crystal; theory; result
Si/amorphous Ti0.50Si0.50 interface (sample 4) with In in place of Si at site 4 of layer 2 (neighboring atoms: 1 Ti and 4 Si); r2SCAN (VASP, relaxed); "segregation energy E_seg from the bulk -1.04 eV; electron Schottky barrier shift ΔφBn 0.204 eV; dopant-induced volume change ΔV 4.51 Å^3"
substitutional S on Ge site 4, coordinated by 1 Ti, 1 Ge and 2 Si, in atomic layer 1 of the Si0.5Ge0.5/amorphous Ti0.50(Si,Ge)0.50 interface (sample 15); PET-MAD (a learned potential, unrelaxed); segregation energy E_seg from the bulk -1.10 eV